[MACE-MPA-0 (machine-learned potential)] Sb2SnSr2 (Cmc21): ΔHf = -0.7 eV/atom